Simulation summary

At the TASK level, an O-vacancy defect near the Al2O3–In0.5Ga0.5As(001) (cation-terminated) interface (5.8 Å into the amorphous Al2O3 from interface 2, the lower cation-terminated (001) face of In0.5Ga0.5As against Al2O3, at a site bonded to 3 Al) (remark: one site in one model; a metastable level in HSE06; not converged with the cell's size; the same calculation in HSE06 missed its lab check) shows a +1/0 trap level above the In0.5Ga0.5As valence band edge of 0.66 eV.